- magnesium mercury zinc sulfide (MgHgZnS₃) in #156, substitutional Bi impurity at the Hg site (Bi_Hg) (site 2 of 2), substitution level 1/8: PBEsol (remark: doubtful: the moment doesn't fit the electron count, so bands are partly filled on this k-mesh) net spin moment of the cell 0.539 μB, largest spin moment on one atom 0.035 μB
- ThAu₂In intermetallic, film with its surfaces parallel to the (110) planes, thickness ~12 Å, Pd replacing the outermost Au atoms: BEEF-vdW calculated band gap 0.00 eV
- ZnCu₂SiS₂Se₂ in #42, substitutional B impurity at the Si site (B_Si), substitution level 1/4: PBEsol substitution energy 1.01 eV
- TaW₅Mo₄ intermetallic in #123, (110) face, 8.9 Å thick film: HSE06 work function 4.86 eV
- Sc₃Rh₂PdGa₃ intermetallic in #189, (101̄0) face, 12.4 Å thick film: r²SCAN surface energy 1.79 J/m2
- L12 Ir₃Ti, substitutional Nb impurity at the Ti site (Nb_Ti), substitution level 1/8: PBEsol lattice constant a 3.840 Å, mean distance from the doped site to its 12 nearest neighbours 2.726 Å, change in volume per atom 0.499 %
- Co₅Ga intermetallic in #12: r²SCAN magnetic moment 1.44 μB/atom
- RuIr₄ intermetallic in #87: PBEsol calculated band gap 0.00 eV
- Ru₃Rh₂CoAl₆ intermetallic in #12, substitutional Ag impurity at the Ru site (Ag_Ru) (site 1 of 2), substitution level 1/6: PET-MAD-S 1.6 (machine-learned potential) substitution energy 1.28 eV
- MgCdS2 in P-4m2, neutral S vacancy, 32-atom cell, from the pure elements: HSE06 (remark: doubtful: it includes the strain energy of another functional's geometry) formation energy 3.48 eV
- Cs2ThH2S4 in P-1, (110) surface, 13.1 Å film: PBEsol electron affinity 2.26 eV
- AlGa₃P₂Sb₂ in #25: PET-OMat-S (machine-learned potential) bulk modulus 57 GPa
- rocksalt ZrN in #225, substitutional vanadium impurity at the Zr site, x_V = 12.5%: LDA density of states within about 0.4 eV of the Fermi level 0.354 states/eV per atom, spin polarisation near the Fermi level 1.73 %, net spin moment of the cell 0.885 μB, largest spin moment on one atom 0.845 μB
- Mg2Ge in P4/nmm, Cd substituting for Mg (12-fold site), 1 in 16: HSE06 substitution energy 0.39 eV
- Ca₂Ag₄ZnGa₃ intermetallic in #115, neutral Ag vacancy defect (Vac_Ag) (site 3 of 3), simulation box of 30 atoms: r²SCAN mean outward shift of the defect site's first shell of neighbours -0.288 Å, largest shift of a host atom 0.363 Å
- anatase TiO₂ in #141, substitutional H impurity at the O site (H_O), x_H = 12.5%: TM (remark: doubtful: the moment doesn't fit the electron count, so bands are partly filled on this k-mesh) net spin moment of the cell 0.588 μB, largest spin moment on one atom 0.240 μB
- CaAu₃Zn₃ intermetallic in #176: PBEsol (remark: doubtful) density of states within about 0.4 eV of the Fermi level 0.268 states/eV per atom
- TaRh₃ intermetallic, film with its surfaces parallel to the (111) planes, thickness ~11 Å, Zn replacing the outermost Rh atoms: PBEsol+DMFT largest lasting moment of a d shell in the paramagnet 0.064 μB, largest instantaneous moment of a d shell 1.244 μB, mass enhancement of the quasiparticles 1.047
- Bi₂Sb₂S₃Se₃ in #26: r2SCAN+D3(BJ)+SOC formation energy -0.33 eV/atom
- indium rhodium fluoride (InRhF₆) in #148, substitutional Ni impurity at the Rh site (Ni_Rh), substitution level 1/4: MS2 (remark: doubtful) net spin moment of the cell 3 μB
- Au₃Ag₁₂Cu intermetallic in #123: HSEsol (remark: doubtful) density of states within about 0.4 eV of the Fermi level 0.249 states/eV per atom
- HgSbTeI in Cm, (010) surface, 4.2 Å film: HSE06 mean distance to the nearest neighbour 2.719 Å, distance between the film's outermost nuclei 4.070 Å, shortest distance between two atoms 2.685 Å
- barium bismuth oxide (Ba₄Bi₂O) in #11, neutral Ba vacancy defect (Vac_Ba) (site 3 of 3), 28-atom supercell, referenced to the pure elements: SOGGA (remark: doubtful: it includes the strain energy of another functional's geometry) formation energy 3.42 eV
- Al₃In₃P₅Sb in #6, substitutional Sn impurity at the Al site (Sn_Al) (site 3 of 3), substitution level 1/6: HSE06 calculated gap between filled and empty levels 0.000 eV